Calculated properties

Calculations on the formation of cyclo[CH2CH2CH2CH2CH]* and H* from cyclo[CH2CH2CH2CH2CH2]* on the Si termination of PtSi(011) (lattice constants b < a < c) with harmonic transition-state theory on RPBE//rev-vdW-DF2 (remark: the reactant is unbound in this method, so this means little) yield a log10 kf(200 °C) in s⁻¹ of -0.9, a log10 kf(300 °C) in s⁻¹ of 1.3 and a log10 kf(400 °C) in s⁻¹ of 2.8.
Calculations on the reaction Al(CH3)2* + MoO2Br2* → Al(CH3)2Br* + MoO2Br* on Mo(111) with harmonic transition-state theory on rev-vdW-DF2 (remark: this method missed its lab check on barriers; the barrier may be too low, as DFT didn't follow the whole path) yield a log10(kf/s⁻¹) at 200 °C, per site at unit coverages of 5.9, a log10(kf/s⁻¹) at 300 °C, per site at unit coverages of 7.0, a log10(kf/s⁻¹) at 400 °C, per site at unit coverages of 7.8 and a base-10 logarithm of the per-site reverse rate constant in s⁻¹ at 300 °C and unit coverages of 4.1.
With harmonic transition-state theory on r2SCAN+rVV10//rev-vdW-DF2, we obtain for the reaction HCO* → CH* + O* on Si-terminated MnP-type RhSi(011) (axes b < a < c) (remark: the same calculation in rev-vdW-DF2 missed its lab check on barriers) a log10 kf(200 °C) in s⁻¹ of 0.4, a log10 kf(300 °C) in s⁻¹ of 2.6, a log10 kf(400 °C) in s⁻¹ of 4.2 and a base-10 logarithm of the per-site reverse rate constant in s⁻¹ at 300 °C and unit coverages of 7.7.
Calculations on the dissociation of adsorbed HCOO into adsorbed CO2 and H on F-precovered Rh(111) (11.9 F atoms per nm²) (1.01 nm² cell) with harmonic transition-state theory on r2SCAN+rVV10//rev-vdW-DF2 (remark: the same calculation in rev-vdW-DF2 missed its lab check on clean surfaces' barriers; the barrier may be too high, as the path starts above the reactants' lowest state; the saddle is mainly another motion than the bond's breaking; the slab's lower magnetic state isn't used) yield a log10 kf(200 °C) in s⁻¹ of 0.7, a log10 kf(300 °C) in s⁻¹ of 2.9, a log10 kf(400 °C) in s⁻¹ of 4.5 and a base-10 logarithm of the per-site reverse rate constant in s⁻¹ at 300 °C and unit coverages of -2.8.
With harmonic transition-state theory on r2SCAN+rVV10//rev-vdW-DF2, we obtain for the reaction Ni(iPr-amd)* + H* → Ni* + HiPr-amd* on Al/Ni-terminated NiAl(110) (HiPr-amd: N,N'-diisopropylacetamidine, iPr-amd: N,N'-diisopropylacetamidinate) (remark: the same calculation in rev-vdW-DF2 missed its lab check on barriers; the saddle is only one stage's, and another may be higher; a much lower path may exist; DFT didn't follow the whole path) a log10(kf/s⁻¹) at 200 °C, per site at unit coverages of -3.9, a log10(kf/s⁻¹) at 300 °C, per site at unit coverages of -0.9, a log10(kf/s⁻¹) at 400 °C, per site at unit coverages of 1.2 and a base-10 logarithm of the per-site reverse rate constant in s⁻¹ at 300 °C and unit coverages of 6.2.
Calculations on the reaction CH3CH2CH* → CH3CH2C* + H* on Ru(10-15) with harmonic transition-state theory on rev-vdW-DF2 (remark: this method missed its lab check on barriers) yield a log10 kf(200 °C) in s⁻¹ of 12.5, a log10 kf(300 °C) in s⁻¹ of 12.6, a log10 kf(400 °C) in s⁻¹ of 12.6 and a base-10 logarithm of the per-site reverse rate constant in s⁻¹ at 300 °C and unit coverages of 5.9.
Calculations on the dissociation of adsorbed Al(CH3)2 into adsorbed Al(CH3) and CH3 on the Al-terminated Al3Ta(110) surface with harmonic transition-state theory on optB88-vdW//rev-vdW-DF2 (remark: the same calculation in rev-vdW-DF2 missed its lab check on barriers; no saddle was found on the path) yield a log10 kf(200 °C) in s⁻¹ of 11.0, a log10 kf(300 °C) in s⁻¹ of 11.7, a log10 kf(400 °C) in s⁻¹ of 12.1 and a base-10 logarithm of the per-site reverse rate constant in s⁻¹ at 300 °C and unit coverages of 13.1.
With harmonic transition-state theory on optB88-vdW//rev-vdW-DF2, we obtain for the decomposition of *CH2C to *CH2 and *C over γ-TiAl(110) with Al termination (remark: the same calculation in rev-vdW-DF2 missed its lab check on barriers) a log10 kf(200 °C) in s⁻¹ of -1.0, a log10 kf(300 °C) in s⁻¹ of 1.4, a log10 kf(400 °C) in s⁻¹ of 3.0 and a base-10 logarithm of the per-site reverse rate constant in s⁻¹ at 300 °C and unit coverages of -1.1.
Calculations on the elementary step AlI2* → AlI* + I* at the Al/Co-terminated (110) surface of CoAl with harmonic transition-state theory on r2SCAN+rVV10//rev-vdW-DF2 (remark: the same calculation in rev-vdW-DF2 missed its lab check on barriers; a bond is so stretched that an adsorbate may be little more than its pieces; the slab's lower magnetic state isn't used) yield a log10 kf(200 °C) in s⁻¹ of 10.7, a log10 kf(300 °C) in s⁻¹ of 11.1 and a log10 kf(400 °C) in s⁻¹ of 11.3.
Calculations on the elementary step CH3N(CH)CH2* → CH3N(CH)CH* + H* at the Al/Rh-terminated (110) surface of RhAl with harmonic transition-state theory on r2SCAN+rVV10//rev-vdW-DF2 (remark: the same calculation in rev-vdW-DF2 missed its lab check on barriers) yield a log10 kf(200 °C) in s⁻¹ of 5.9, a log10 kf(300 °C) in s⁻¹ of 7.1, a log10 kf(400 °C) in s⁻¹ of 7.9 and a base-10 logarithm of the per-site reverse rate constant in s⁻¹ at 300 °C and unit coverages of 8.4.
With harmonic transition-state theory on rev-vdW-DF2, we obtain for H abstraction from adsorbed AlH2(N(CH3)2), giving AlH(N(CH3)2)* + H*, on Al/Sc-terminated Al3Sc(111) (remark: this method missed its lab check on barriers) a log10 kf(200 °C) in s⁻¹ of 10.6, a log10 kf(300 °C) in s⁻¹ of 11.2, a log10 kf(400 °C) in s⁻¹ of 11.6, a base-10 logarithm of the per-site reverse rate constant in s⁻¹ at 300 °C and unit coverages of 9.1 and a log10 of the reactive sticking coefficient at 300 °C of 0.0.
Calculations on the formation of Mo(NH)(PF3)* and H* from Mo(NH2)(PF3)* on the Mo/N-terminated β-Mo2N(001) slab with harmonic transition-state theory on RPBE//rev-vdW-DF2 yield a log10 kf(200 °C) in s⁻¹ of 1.0, a log10 kf(300 °C) in s⁻¹ of 3.1, a log10 kf(400 °C) in s⁻¹ of 4.6 and a base-10 logarithm of the per-site reverse rate constant in s⁻¹ at 300 °C and unit coverages of 2.5.
Calculations on the reaction SiH2OCH(CH2N(CH3)2)(CH3)* → SiHOCH(CH2N(CH3)2)(CH3)* + H* on Ni/Si-terminated NiSi(111) with harmonic transition-state theory on optB88-vdW//rev-vdW-DF2 (remark: the same calculation in rev-vdW-DF2 missed its lab check on barriers; the barrier may be too low, as DFT didn't follow the whole path) yield a log10 kf(200 °C) in s⁻¹ of 9.8, a log10 kf(300 °C) in s⁻¹ of 10.4 and a log10 kf(400 °C) in s⁻¹ of 10.8.
With harmonic transition-state theory on r2SCAN+rVV10//rev-vdW-DF2, we obtain for the reaction cyclo[CCCHCHCH]* → CCHCHCHC* on Si/Ti-terminated C54-TiSi2(131) (axes a < b < c) (remark: the same calculation in rev-vdW-DF2 missed its lab check on barriers) a log10 kf(200 °C) in s⁻¹ of -3.4, a log10 kf(300 °C) in s⁻¹ of -0.4, a log10 kf(400 °C) in s⁻¹ of 1.7 and a log10(k_rev/s⁻¹) at 300 °C of 3.1.
Calculations on the reaction MoCl* + H* → Mo* + HCl* on Mo/Si-terminated tetragonal MoSi2(110) with harmonic transition-state theory on RPBE//rev-vdW-DF2 (remark: a lower minimum lies just before the saddle) yield a log10(kf/s⁻¹) at 200 °C, per site at unit coverages of -9.8, a log10(kf/s⁻¹) at 300 °C, per site at unit coverages of -5.9 and a log10(kf/s⁻¹) at 400 °C, per site at unit coverages of -3.1.
With harmonic transition-state theory on r2SCAN+rVV10//rev-vdW-DF2, we obtain for the reaction Ir(EtCp)(CO)* → Ir(CO)* + (EtCp)* on Ir(111) (remark: the same calculation in rev-vdW-DF2 missed its lab check on barriers) a log10 kf(200 °C) in s⁻¹ of 5.6, a log10 kf(300 °C) in s⁻¹ of 6.7, a log10 kf(400 °C) in s⁻¹ of 7.5 and a base-10 logarithm of the per-site reverse rate constant in s⁻¹ at 300 °C and unit coverages of 9.2.